DFT results

monazite-type PbSeO₄, (001) face, film thickness 3.5 Å | r²SCAN | electron affinity: 3.11 eV
Cs2In2As2O in C2/m, (110) surface, 12.1 Å film | SCAN | electron affinity: 2.21 eV
β-SrCN₂, (101̄0) face, film thickness 5.7 Å | HSE06 | mean distance to the nearest neighbour: 1.535 Å | distance between the film's outermost nuclei: 5.167 Å | shortest distance between two atoms: 1.187 Å
VPt3S2Se6 in Pm | HSE12s | calculated band gap: 0.00 eV
PuI3 in Cmcm, sheet, 1 layer | rVV10 | formation energy: -1.49 eV per atom
tetragonal Pd-Au-Cu compound PdAu₆Cu in P4/mmm, point defect V_Au× (next to 8 Au and 4 Cu), supercell of 32 atoms | HSE06 | density of states within about 0.4 eV of the Fermi level: 0.242 states/eV per atom
tetragonal Sc-Pd-Ag compound Sc₂Pd₂Ag in P4/mbm, (100) face, film thickness 7.3 Å | r2SCAN+SOC | work function: 3.33 eV
tetragonal indium aluminum arsenide In₇AlAs₈ in I4̄m2, point defect Sn_In (site 2 of 2), 1 in every 14 substituted | r²SCAN | calculated gap between filled and empty levels: 0.000 eV
tetragonal cerium osmium silicide CeOsSi₃ in I4mm, (100) face, film thickness 8.3 Å | r²SCAN | mean distance to the nearest neighbour: 2.488 Å | distance between the film's outermost nuclei: 6.455 Å | shortest distance between two atoms: 2.304 Å
TiNb3MoNi in I4/mmm | PBEsol | density of states within about 0.4 eV of the Fermi level: 0.975 states/eV per atom | highest zone-centre vibration of the computed cell: 258.4 cm⁻¹
Ba4MgAg2 in P63/mmc | BEEF-vdW | density of states within about 0.4 eV of the Fermi level: 0.986 states/eV per atom
monoclinic Cd₃Zn₅S₂Te₆ in Cm, point defect Ga_Cd (next to 1 S and 3 Te), 1 in every 6 substituted | PET-OMAD-S (machine-learned potential) | substitution energy: 0.20 eV